Al₂PtCo₂IrMn₂ [P-4m2, tetragonal] by r2SCAN meta-GGA → lattice parameter a 4.188 Å, cell parameter along the c axis 5.914 Å, mass density 10.71 g cm⁻³, average distance from each atom to its closest neighbor 2.557 Å
AlMg₃NiCe [Cmcm, orthorhombic] by HSE06 hybrid DFT (remark: doubtful: it relaxed to a cell whose proportions differ from the given one's by over 8%) → average DOS within approximately ±0.4 eV of the Fermi level 0.582 states/eV per atom, spin polarization near the Fermi level -1.18 %, maximum local spin moment 1.144 Bohr magnetons
Y₂SeO₆ [I-42m, tetragonal], -1% biaxial strain in the (110) plane by TPSSh → calculated bandgap 4.88 eV
SnSi₄C₃Ge₂ [Imm2, orthorhombic], +1% biaxial strain in the (100) plane, other dimensions held by rev-vdW-DF2 → average DOS within approximately ±0.2 eV of the Fermi level 0.170 states/eV per atom, total energy per atom referenced to zero strain 0.991 meV per atom, mean in-plane stress (negative in compression) 1.048 GPa
CaPdBN [P4/nmm] by GGA-PBEsol → minimum optical phonon frequency ω_min at the Γ point (imaginary modes negative) 118.8 cm-1
HfMg₂GeO₆ [R3, rhombohedral], +3.6% uniaxial strain along [0001], other dimensions held by HSE06+BSE → n_BSE(589 nm) 2.011
OsV₂ [P-3m1, trigonal] by SOGGA11 → minimum optical phonon frequency ω_min at the Γ point (imaginary modes negative) 199.8 cm-1
GaFeO₃ [P6₃/mmc, hexagonal], spins up-up-down-down by DFT-LDA → maximum local spin moment 4.010 Bohr magnetons, relative energy ΔE (FM start = 0) -3.875 meV per Fe atom [expt.: GaFeO3 (Pc2_1n, Pna21): ordered moment 3.9 μB (for Fe, Fe1 site)]
MgGe₂O₅ [Cmcm, orthorhombic] by r2SCAN meta-GGA → V/N 10.6 A^3/atom
Ge₃Si₄C₃ [R3m, rhombohedral], at 1.5 GPa by GGA-PBEsol → average DOS within approximately ±0.2 eV of the Fermi level 0.182 states/eV per atom
NbCoO₃ [R-3, rhombohedral] by GGA-PBEsol (remark: not the ground state) → magnetic moment per atom 0.40 μB per atom
In₂AlSe₃ [P1, triclinic], +3.6% uniaxial strain along [010] by HSE06+D3 → maximum distance from Al to its first-shell neighbors 2.694 Å, mean transverse strain ε_trans -0.876 %
LaLuO3 [P3m1] by GGA-PBEsol → lattice parameter a 3.748 Å, cell parameter along the c axis 5.873 Å, mass density 8.412 g cm⁻³, average distance from each atom to its closest neighbor 2.270 Å, shortest O–X distance (X in the first shell) 2.143 Å, maximum distance from O to its first-shell neighbors 3.077 Å
NbRb₃O₄ [I-42m, tetragonal] by r2SCAN meta-GGA → E_form -2.36 eV per atom
Sc₆TeSe [Amm2, orthorhombic], +1% biaxial strain in the (001) plane by r2SCAN meta-GGA → maximum distance from Sc to its first-shell neighbors 3.404 Å, lattice strain perpendicular to the (001) planes -0.662 %
Sn₂CoCu₄Ag [Pmm2, orthorhombic], +2% biaxial strain in the (010) plane by SevenNet-l3i5 (machine-learned potential) → V/N 15.2 A^3/atom